Calculated properties

crystal	symmetry	theory	remark	result
K2Na2PbO4	C2/m	PBEsol	doubtful	hole mass (harmonic mean over directions) 1.645 m_e
BaSrBeAs2	Cmc21	HSE06	doubtful: the gap is so narrow that the bands may be inverted	hole mass (harmonic mean over directions) 0.304 m_e
Ca2ZnTe2S	Immm	PBEsol	-	hole mass (harmonic mean over directions) 0.453 m_e; shear modulus (Hill average) 20.22 GPa; Young's modulus (Hill average) 53.10 GPa; Poisson's ratio (Hill average) 0.313; longitudinal speed of sound in a polycrystal 4.033 km/s
Ag2HgGeS3Se	Cm	HLE16	doubtful	hole mass (harmonic mean over directions) 1.431 m_e